First-principles data

When hexagonal Au2Mg3PtY3 (P-62m) is calculated with DFT (r2SCAN), the reflectivity for light of wavelength 450 nm is 56 %, the reflectivity for light of wavelength 550 nm is 63 %, the reflectivity for light of wavelength 633 nm is 60 % and the reflectivity for light of wavelength 650 nm is 60 %.
We ran r2SCAN+U on Ba3Fe2O7 (I4/mmm) and found that its reflectivity for light of wavelength 450 nm is 27 %, its reflectivity for light of wavelength 550 nm is 19 %, its reflectivity for light of wavelength 633 nm is 16 % and its reflectivity for light of wavelength 650 nm is 17 %.
When tetragonal Ag8YZn4 (I4/mmm) is calculated with DFT (r2SCAN), the reflectivity for light of wavelength 450 nm is 66 %, the reflectivity for light of wavelength 550 nm is 76 %, the reflectivity for light of wavelength 633 nm is 79 % and the reflectivity for light of wavelength 650 nm is 80 %.
We ran DFT (r2SCAN) on hexagonal RhTa3Zr2 (P63/mmc) and found that its reflectivity for light of wavelength 450 nm is 52 %, its reflectivity for light of wavelength 550 nm is 61 %, its reflectivity for light of wavelength 633 nm is 63 % and its reflectivity for light of wavelength 650 nm is 63 %.
We ran DFT (r2SCAN) on tetragonal AsCaPt (I41md) and found that its reflectivity for light of wavelength 450 nm is 37 %, its reflectivity for light of wavelength 550 nm is 42 %, its reflectivity for light of wavelength 633 nm is 45 % and its reflectivity for light of wavelength 650 nm is 45 %.
We ran DFT (r2SCAN) on monoclinic C3SiV6 (P21/m) and found that its reflectivity for light of wavelength 450 nm is 50 %, its reflectivity for light of wavelength 550 nm is 55 %, its reflectivity for light of wavelength 633 nm is 57 % and its reflectivity for light of wavelength 650 nm is 57 %.
We ran DFT (r2SCAN) on rhombohedral CaScY2 (R3m) and found that its reflectivity for light of wavelength 450 nm is 54 %, its reflectivity for light of wavelength 550 nm is 56 %, its reflectivity for light of wavelength 633 nm is 57 % and its reflectivity for light of wavelength 650 nm is 57 %.
We ran DFT (r2SCAN) on orthorhombic Al4PdPtY2 (Amm2) and found that its reflectivity for light of wavelength 450 nm is 52 %, its reflectivity for light of wavelength 550 nm is 54 %, its reflectivity for light of wavelength 633 nm is 58 % and its reflectivity for light of wavelength 650 nm is 59 %.
We ran DFT (r2SCAN) on Ni5CuGe3 (P63/mcm) and found that its reflectivity for light of wavelength 450 nm is 39 %, its reflectivity for light of wavelength 550 nm is 44 %, its reflectivity for light of wavelength 633 nm is 47 % and its reflectivity for light of wavelength 650 nm is 48 %.
We ran DFT (r2SCAN) on orthorhombic Cu3Ni2Zn3 (Pmmm) and found that its reflectivity for light of wavelength 450 nm is 59 %, its reflectivity for light of wavelength 550 nm is 62 %, its reflectivity for light of wavelength 633 nm is 60 % and its reflectivity for light of wavelength 650 nm is 59 %.
We ran DFT (r2SCAN) on CaPtAl3 (Pnma) and found that its reflectivity for light of wavelength 450 nm is 48 %, its reflectivity for light of wavelength 550 nm is 52 %, its reflectivity for light of wavelength 633 nm is 54 % and its reflectivity for light of wavelength 650 nm is 54 %.
We ran DFT (r2SCAN) on tetragonal Hf2IrNi3Si4 (P-4m2) and found that its reflectivity for light of wavelength 450 nm is 49 %, its reflectivity for light of wavelength 550 nm is 48 %, its reflectivity for light of wavelength 633 nm is 48 % and its reflectivity for light of wavelength 650 nm is 48 %.
We ran DFT (r2SCAN) on Sc5Ni2Si (I4/mcm) and found that its reflectivity for light of wavelength 450 nm is 47 %, its reflectivity for light of wavelength 550 nm is 51 %, its reflectivity for light of wavelength 633 nm is 56 % and its reflectivity for light of wavelength 650 nm is 57 %.
When monoclinic Ga4Pt2Sc3 (C2/m) is calculated with DFT (r2SCAN), the reflectivity for light of wavelength 450 nm is 47 %, the reflectivity for light of wavelength 550 nm is 51 %, the reflectivity for light of wavelength 633 nm is 53 % and the reflectivity for light of wavelength 650 nm is 54 %.
When orthorhombic Pt2Ru3Y8 (Cmmm) is calculated with DFT (r2SCAN), the reflectivity for light of wavelength 450 nm is 48 %, the reflectivity for light of wavelength 550 nm is 51 %, the reflectivity for light of wavelength 633 nm is 50 % and the reflectivity for light of wavelength 650 nm is 49 %.
When tetragonal CNiSiY (P4/nmm) is calculated with DFT (r2SCAN), the reflectivity for light of wavelength 450 nm is 39 %, the reflectivity for light of wavelength 550 nm is 41 %, the reflectivity for light of wavelength 633 nm is 40 % and the reflectivity for light of wavelength 650 nm is 42 %.
When orthorhombic CaLa3Ru (Pmmm) is calculated with DFT (r2SCAN), the reflectivity for light of wavelength 450 nm is 50 %, the reflectivity for light of wavelength 550 nm is 52 %, the reflectivity for light of wavelength 633 nm is 53 % and the reflectivity for light of wavelength 650 nm is 52 %.
We ran DFT (r2SCAN) on orthorhombic C2MoY (Pnma) and found that its reflectivity for light of wavelength 450 nm is 48 %, its reflectivity for light of wavelength 550 nm is 48 %, its reflectivity for light of wavelength 633 nm is 49 % and its reflectivity for light of wavelength 650 nm is 50 %.
We ran DFT (r2SCAN) on Sc2InAlC (P4/mmm) and found that its reflectivity for light of wavelength 450 nm is 49 %, its reflectivity for light of wavelength 550 nm is 50 %, its reflectivity for light of wavelength 633 nm is 52 % and its reflectivity for light of wavelength 650 nm is 52 %.
We ran DFT (r2SCAN) on tetragonal Co2Ge2Yb (I4/mmm) and found that its reflectivity for light of wavelength 450 nm is 44 %, its reflectivity for light of wavelength 550 nm is 38 %, its reflectivity for light of wavelength 633 nm is 47 % and its reflectivity for light of wavelength 650 nm is 48 %.
We ran DFT (r2SCAN) on tetragonal InMg4Sn5 (P4/mmm) and found that its reflectivity for light of wavelength 450 nm is 82 %, its reflectivity for light of wavelength 550 nm is 82 %, its reflectivity for light of wavelength 633 nm is 76 % and its reflectivity for light of wavelength 650 nm is 76 %.
When monoclinic Ca2Pt2Si (C2/c) is calculated with DFT (r2SCAN), the reflectivity for light of wavelength 450 nm is 48 %, the reflectivity for light of wavelength 550 nm is 50 %, the reflectivity for light of wavelength 633 nm is 53 % and the reflectivity for light of wavelength 650 nm is 53 %.
We ran r2SCAN+rVV10 on Mg5InBi4 (C2/m) and found that its reflectivity for light of wavelength 450 nm is 54 %, its reflectivity for light of wavelength 550 nm is 54 %, its reflectivity for light of wavelength 633 nm is 53 % and its reflectivity for light of wavelength 650 nm is 52 %.
When hexagonal Pt3Ti (P63/mmc) is calculated with DFT (r2SCAN), the reflectivity for light of wavelength 450 nm is 62 %, the reflectivity for light of wavelength 550 nm is 61 %, the reflectivity for light of wavelength 633 nm is 61 % and the reflectivity for light of wavelength 650 nm is 61 %.
When tetragonal Ge2TaZr2 (P4/mbm) is calculated with DFT (r2SCAN), the reflectivity for light of wavelength 450 nm is 44 %, the reflectivity for light of wavelength 550 nm is 46 %, the reflectivity for light of wavelength 633 nm is 47 % and the reflectivity for light of wavelength 650 nm is 48 %.
We ran DFT (r2SCAN) on Zr6SbN (R-3) and found that its reflectivity for light of wavelength 450 nm is 53 %, its reflectivity for light of wavelength 550 nm is 52 %, its reflectivity for light of wavelength 633 nm is 52 % and its reflectivity for light of wavelength 650 nm is 53 %.
We ran r2SCAN+rVV10 on orthorhombic BiPtTe (Pmn21) and found that its reflectivity for light of wavelength 450 nm is 55 %, its reflectivity for light of wavelength 550 nm is 52 %, its reflectivity for light of wavelength 633 nm is 55 % and its reflectivity for light of wavelength 650 nm is 55 %.
When tetragonal AlPt9Zr2 (P4/mmm) is calculated with DFT (r2SCAN), the reflectivity for light of wavelength 450 nm is 60 %, the reflectivity for light of wavelength 550 nm is 58 %, the reflectivity for light of wavelength 633 nm is 58 % and the reflectivity for light of wavelength 650 nm is 58 %.
When orthorhombic PdPt5Ti2 (Pbam) is calculated with DFT (r2SCAN), the reflectivity for light of wavelength 450 nm is 67 %, the reflectivity for light of wavelength 550 nm is 62 %, the reflectivity for light of wavelength 633 nm is 63 % and the reflectivity for light of wavelength 650 nm is 63 %.
When rhombohedral La3Ni8Zn (R3m) is calculated with DFT (r2SCAN), the reflectivity for light of wavelength 450 nm is 53 %, the reflectivity for light of wavelength 550 nm is 56 %, the reflectivity for light of wavelength 633 nm is 55 % and the reflectivity for light of wavelength 650 nm is 55 %.
When hexagonal C2InNb4Si (P-6m2) is calculated with DFT (r2SCAN), the reflectivity for light of wavelength 450 nm is 47 %, the reflectivity for light of wavelength 550 nm is 50 %, the reflectivity for light of wavelength 633 nm is 51 % and the reflectivity for light of wavelength 650 nm is 50 %.
When hexagonal Ca2GeNi3 (P63/mmc) is calculated with DFT (r2SCAN), the reflectivity for light of wavelength 450 nm is 50 %, the reflectivity for light of wavelength 550 nm is 50 %, the reflectivity for light of wavelength 633 nm is 59 % and the reflectivity for light of wavelength 650 nm is 61 %.